DFT results

crystal & symmetry & functional & optical reflectivity R at 450 nm [%] & optical reflectivity R at 550 nm [%] & optical reflectivity R at 633 nm [%] & optical reflectivity R at 650 nm [%] \\
\hline
CeMgPd5P2 & P4/mmm & r2SCAN meta-GGA & 51 & 59 & 64 & 65 \\
Mg8Ru & I4/mmm & r2SCAN meta-GGA & 74 & 71 & 68 & 68 \\
Hf2Mn & P-3m1 & r2SCAN meta-GGA & 48 & 54 & 59 & 60 \\
Zr$_3$NbC$_4$ & R$\bar{3}$m & r2SCAN meta-GGA & 41 & 41 & 41 & 41 \\
CaLa$_2$HfP$_4$ & P2/m & r2SCAN meta-GGA & 33 & 36 & 37 & 37 \\
Mg$_4$Zn$_3$Ga & R$\bar{3}$m & r2SCAN meta-GGA & 73 & 75 & 90 & 90 \\
ordered Ni$_2$Ge$_{0.5}$Si$_{0.5}$ & Pnma & r2SCAN meta-GGA & 51 & 55 & 56 & 57 \\
Ca2ZnAl & P4/mmm & r2SCAN meta-GGA & 59 & 56 & 52 & 53 \\
SrPtGe & P2$_1$3 & r2SCAN meta-GGA & 48 & 44 & 51 & 51 \\
Ni$_2$Pd$_3$Au & P4/mmm & r2SCAN meta-GGA & 60 & 65 & 67 & 68 \\
MgNiIr2B & P4/mmm & r2SCAN meta-GGA & 51 & 49 & 51 & 53 \\
ScPdZn & Cmcm & r2SCAN meta-GGA & 41 & 47 & 58 & 60 \\